Calculated properties

binary-encounter-Bethe (BEB) theory on Hartree-Fock orbitals with an ωB97M-V threshold run on gaseous InCl2(NH3), name: amminedichloroindium (remark: not checked against measurements) finished: electron-impact ionization rate coefficient (Maxwellian electrons, kT = 2 eV) = 4.8e-16 m³/s, electron-impact ionization rate coefficient (Maxwellian electrons, kT = 3 eV) = 3.4e-15 m³/s, electron-impact ionization rate coefficient (Maxwellian electrons, kT = 5 eV) = 2e-14 m³/s, electron-impact ionization rate coefficient (Maxwellian electrons, kT = 10 eV) = 9.8e-14 m³/s
binary-encounter-Bethe (BEB) theory on Hartree-Fock orbitals with an ωB97M-V threshold run on gaseous Cu(OH), name: hydroxocopper (remark: not checked against measurements; Hartree-Fock's electronic state may differ from DFT's) finished: electron-impact ionization rate coefficient (Maxwellian electrons, kT = 2 eV) = 1.4e-16 m³/s, electron-impact ionization rate coefficient (Maxwellian electrons, kT = 3 eV) = 1.1e-15 m³/s, electron-impact ionization rate coefficient (Maxwellian electrons, kT = 5 eV) = 6.6e-15 m³/s, electron-impact ionization rate coefficient (Maxwellian electrons, kT = 10 eV) = 3.3e-14 m³/s
binary-encounter-Bethe (BEB) theory on Hartree-Fock orbitals with an ωB97M-V threshold run on gaseous As(OEt)3, name: triethoxyarsine (remark: not checked against measurements) finished: electron-impact ionization rate coefficient (Maxwellian electrons, kT = 2 eV) = 3.2e-16 m³/s, electron-impact ionization rate coefficient (Maxwellian electrons, kT = 3 eV) = 3e-15 m³/s, electron-impact ionization rate coefficient (Maxwellian electrons, kT = 5 eV) = 2.3e-14 m³/s, electron-impact ionization rate coefficient (Maxwellian electrons, kT = 10 eV) = 1.4e-13 m³/s
binary-encounter-Bethe (BEB) theory on Hartree-Fock orbitals with an ωB97M-V threshold run on gaseous BF3(NHMe2), name: (dimethylamine)trifluoroboron (remark: not checked against measurements; its ionization threshold is unsure) finished: electron-impact ionization rate coefficient (Maxwellian electrons, kT = 2 eV) = 4e-17 m³/s, electron-impact ionization rate coefficient (Maxwellian electrons, kT = 3 eV) = 5.8e-16 m³/s, electron-impact ionization rate coefficient (Maxwellian electrons, kT = 5 eV) = 6.3e-15 m³/s, electron-impact ionization rate coefficient (Maxwellian electrons, kT = 10 eV) = 4.9e-14 m³/s
binary-encounter-Bethe (BEB) theory on Hartree-Fock orbitals with an ωB97M-V threshold run on gaseous GaFBr2, name: dibromofluorogallium (remark: not checked against measurements) finished: electron-impact ionization rate coefficient (Maxwellian electrons, kT = 2 eV) = 1.8e-16 m³/s, electron-impact ionization rate coefficient (Maxwellian electrons, kT = 3 eV) = 1.8e-15 m³/s, electron-impact ionization rate coefficient (Maxwellian electrons, kT = 5 eV) = 1.3e-14 m³/s, electron-impact ionization rate coefficient (Maxwellian electrons, kT = 10 eV) = 7.2e-14 m³/s
binary-encounter-Bethe (BEB) theory on Hartree-Fock orbitals with an ωB97M-V threshold run on gaseous PCl3, name: phosphorus trichloride (remark: not checked against measurements) finished: electron-impact ionization rate coefficient (Maxwellian electrons, kT = 2 eV) = 2e-16 m³/s, electron-impact ionization rate coefficient (Maxwellian electrons, kT = 3 eV) = 1.9e-15 m³/s, electron-impact ionization rate coefficient (Maxwellian electrons, kT = 5 eV) = 1.4e-14 m³/s, electron-impact ionization rate coefficient (Maxwellian electrons, kT = 10 eV) = 8.1e-14 m³/s
binary-encounter-Bethe (BEB) theory on Hartree-Fock orbitals with an ωB97M-V threshold run on gaseous GeH2(OH2), name: aquadihydridogermanium (remark: not checked against measurements) finished: electron-impact ionization rate coefficient (Maxwellian electrons, kT = 2 eV) = 6.1e-16 m³/s, electron-impact ionization rate coefficient (Maxwellian electrons, kT = 3 eV) = 3.5e-15 m³/s, electron-impact ionization rate coefficient (Maxwellian electrons, kT = 5 eV) = 1.7e-14 m³/s, electron-impact ionization rate coefficient (Maxwellian electrons, kT = 10 eV) = 6.7e-14 m³/s
binary-encounter-Bethe (BEB) theory on Hartree-Fock orbitals with an ωB97M-V threshold run on gaseous TaCl2Br2, name: dibromodichlorotantalum (remark: not checked against measurements; Hartree-Fock's electronic state may differ from DFT's) finished: electron-impact ionization rate coefficient (Maxwellian electrons, kT = 2 eV) = 4.9e-16 m³/s, electron-impact ionization rate coefficient (Maxwellian electrons, kT = 3 eV) = 3.7e-15 m³/s, electron-impact ionization rate coefficient (Maxwellian electrons, kT = 5 eV) = 2.4e-14 m³/s, electron-impact ionization rate coefficient (Maxwellian electrons, kT = 10 eV) = 1.3e-13 m³/s
binary-encounter-Bethe (BEB) theory on Hartree-Fock orbitals with an ωB97M-V threshold run on gaseous ICl2, name: iodine dichloride (remark: not checked against measurements; its ionization threshold is unsure) finished: electron-impact ionization rate coefficient (Maxwellian electrons, kT = 2 eV) = 2.3e-16 m³/s, electron-impact ionization rate coefficient (Maxwellian electrons, kT = 3 eV) = 2.2e-15 m³/s, electron-impact ionization rate coefficient (Maxwellian electrons, kT = 5 eV) = 1.5e-14 m³/s, electron-impact ionization rate coefficient (Maxwellian electrons, kT = 10 eV) = 8e-14 m³/s
binary-encounter-Bethe (BEB) theory on Hartree-Fock orbitals with an ωB97M-V threshold run on gaseous CF3CF2CH3, name: 1,1,1,2,2-pentafluoropropane (remark: not checked against measurements; its ionization threshold is unsure) finished: electron-impact ionization rate coefficient (Maxwellian electrons, kT = 2 eV) = 2e-17 m³/s, electron-impact ionization rate coefficient (Maxwellian electrons, kT = 3 eV) = 3.3e-16 m³/s, electron-impact ionization rate coefficient (Maxwellian electrons, kT = 5 eV) = 4e-15 m³/s, electron-impact ionization rate coefficient (Maxwellian electrons, kT = 10 eV) = 3.6e-14 m³/s
binary-encounter-Bethe (BEB) theory on Hartree-Fock orbitals with an ωB97M-V threshold run on gaseous SiF, name: fluorosilylidyne radical (remark: not checked against measurements) finished: electron-impact ionization rate coefficient (Maxwellian electrons, kT = 2 eV) = 5.7e-16 m³/s, electron-impact ionization rate coefficient (Maxwellian electrons, kT = 3 eV) = 2.7e-15 m³/s, electron-impact ionization rate coefficient (Maxwellian electrons, kT = 5 eV) = 1.1e-14 m³/s, electron-impact ionization rate coefficient (Maxwellian electrons, kT = 10 eV) = 4.1e-14 m³/s
binary-encounter-Bethe (BEB) theory on Hartree-Fock orbitals with an ωB97M-V threshold run on gaseous ZrMeF3, name: trifluoro(methyl)zirconium (remark: not checked against measurements; Hartree-Fock's electronic state may differ from DFT's) finished: electron-impact ionization rate coefficient (Maxwellian electrons, kT = 2 eV) = 8.4e-17 m³/s, electron-impact ionization rate coefficient (Maxwellian electrons, kT = 3 eV) = 8.3e-16 m³/s, electron-impact ionization rate coefficient (Maxwellian electrons, kT = 5 eV) = 6.8e-15 m³/s, electron-impact ionization rate coefficient (Maxwellian electrons, kT = 10 eV) = 4.5e-14 m³/s